Computed values

| crystal | space group | system | expt. | functional | result |
|---|---|---|---|---|---|
| RuOF2 | Pca21, #29 | Mössbauer hyperfine parameters of 99Ru | - | r²SCAN+rVV10 | ruthenium isomer shift referenced to metallic ruthenium -0.32 mm/s; quadrupole coupling eQV_zz at the Ru site 0.70 mm/s; main component Vzz of the EFG tensor at Ru 9.06 ×10²¹ V/m²; electric field gradient asymmetry η at the ruthenium nucleus 0.27 |
| ordered Hg0.5Zn0.5Se | P-4m2, #115 | - | - | r²SCAN+rVV10 | energy above hull (E_hull) 27 meV/atom; cohesion energy 2.47 eV atom⁻¹; density 6.90 g cm⁻³; formation energy with SOC -0.520 eV atom⁻¹ |
| Dy2Co12P7 | P-6, #174 | - | - | DFT-r2SCAN | non-4f contribution to the total magnetic moment 9.13 μB per formula unit; magnetic polarization J with 4f moments omitted 0.43 T; degree of spin polarisation at the Fermi energy in per cent (4f moments omitted) 76 |
| Cs(Cl2)(NO3)2 | P-1, #2 | - | - | DFT-r2SCAN | avg. Bader charge (Cs) 0.94 e; avg. Bader charge (N) 0.92 e; avg. Bader charge (Cl) 0.02 e; avg. Bader charge (O) -0.47 e |
| HfBr4 | P2/c, #13 | - | HfBr4 (Pa-3): formation enthalpy = -767.3 kJ/mol (298.15 K) | r²SCAN+rVV10 | formation energy per atom -1.57 eV atom⁻¹ |
| Ba2LaInSe4 | P2/m | - | - | r²SCAN+rVV10 shifted to the HSE06 gap | refractive index (589 nm, nearly ⊥ bc plane) 2.85; index of refraction along b at a wavelength of 589 nm 2.88; refractive index at 589 nm at 3° to the c axis 3.14 |
| antiperovskite Lu3AlC | Pm-3m | - | - | DFT-r2SCAN | Bader volume averaged over Lu sites 16.5 Å³; Bader volume averaged over Al sites 38.3 Å³; Bader volume averaged over C sites 17.1 Å³ |
| BaPt2S3 | P41212, #92 | - | - | DFT-r2SCAN | avg. Bader charge (Ba) 1.53 e; avg. Bader charge (Pt) 0.17 e; avg. Bader charge (S) -0.62 e |
| Zr2Pt3 | Cmcm, #63 | - | - | DFT-r2SCAN | Bader volume averaged over Zr sites 12.6 Å³; Bader volume averaged over Pt sites 21.6 Å³ |
| Sr3AuN | Pm-3m | - | - | r²SCAN+rVV10 | color coordinate L* 51; CIELAB a* (+ red, − green) 7; CIELAB b* -4; C*ab 8 |
| Pd5InGe | P4/mmm | - | - | DFT-r2SCAN | Drude plasma frequency 5.33 eV; rms band velocity at the Fermi level 7.98 ×10⁵ m/s; product of electrical resistivity ρ and carrier mean free path λ 14.5 ×10⁻¹⁶ Ω m²; lowest Drude plasma frequency 5.20 eV; max. plasma freq. 5.60 eV; figure of merit ρλ along the optimal transport axis 12.6 ×10⁻¹⁶ Ω m² |
| C16H28N2O5 | P1, #1 | - | - | r²SCAN+rVV10 | stiffness coefficient c45 2.0 GPa; stiffness coefficient c46 0.1 GPa; stiffness coefficient c56 -2.3 GPa |
| Cs2Be2AsP | Cm, #8 | - | - | r²SCAN + SOC | spin-orbit-induced spin splitting in the valence band 2 meV; valence-band linear Rashba/Dresselhaus spin-splitting coefficient 0.07 eV Å; spin-splitting energy ΔE (CB) 1 meV |
| SrAu2Ga5 | Immm, #71 | - | - | DFT-r2SCAN | unscreened Drude plasma frequency ħω_p 5.20 eV; unscreened plasma energy (minimum over polarisation directions) 4.62 eV; lowest volume plasmon energy Ep 12.91 eV; LSPR quality factor −ε′/ε″ (λ = 633 nm) 0.43; total solar absorptance of an opaque surface 31 %; visible transmittance T_vis at a film thickness of 10 nm 17 % |
| Mg3Ag7Zn2 | I4/mmm | - | - | DFT-r2SCAN | ε2 at 3 eV excluding the intraband (Drude) term 6.2; ε2 at 5 eV excluding the intraband (Drude) term 2.9 |
| Tl2MoCl6 | I4/mmm, #139 | - | - | DFT-HSE06 | calculated band gap 1.18 eV |
| Sr2Eu2SnF10 | I4/mmm, #139 | - | - | DFT-r2SCAN | Sr-4d N(EF) per eV per Sr atom 0.001; Eu-5d N(EF) per eV per Eu atom 0.005; Eu-4f N(EF) per eV per Eu atom 1.52; Sn-5s N(EF) per eV per Sn atom 0.00; Sn-5p N(EF) per eV per Sn atom 0.087; F-2p N(EF) per eV per F atom 0.004 |
| Na4ZrMo4O16 | I41/a, #88 | - | - | DFT-r2SCAN | Bader volume averaged over Na sites 8.6 Å³; Bader volume averaged over Zr sites 9.9 Å³; Bader volume averaged over Mo sites 10.2 Å³; Bader volume averaged over O sites 15.8 Å³ |
| Tl2CuI3 | Pnnm, #58 | - | - | r²SCAN+rVV10 | me*[001] 0.25 m₀; me* along a 0.27 m₀; b-axis electron effective mass 0.30 m₀ |
| Rb2CdP2O6 | R-3m | - | - | DFT-r2SCAN | calculated band gap 4.06 eV |
| BaCaAl | I4mm, #107 | - | - | DFT-r2SCAN | d ln M/d ln V 0.84; bulk modulus (K) 19.6 GPa |
| Lu5NiPb3 | P63/mcm, #193 | - | - | DFT-r2SCAN | occupation n_5d per Lu atom 2.1; lutetium 5d band centre (filled states only, Fermi level at zero) -2.29 eV; occupation n_4f per Lu atom 14; lutetium 4f band centre (filled states only, Fermi level at zero) -5.46 eV; occupation n_3d per Ni atom 8.9; nickel 3d band centre (filled states only, Fermi level at zero) -2.15 eV |
| K3Mg2MnF9 | P-3m1, #164 | - | - | DFT-HSE06 | calculated band gap 5.83 eV |
| C6H11NO4 | C2, #5 | - | - | r²SCAN+rVV10 shifted to the HSE06 gap | static refractive index n(0) 1.58; high-frequency dielectric constant 2.50; 589 nm refractive index 1.59; birefringence in the long-wavelength limit 0.059; birefringence at 589 nm 0.063; Abbe coefficient 66 |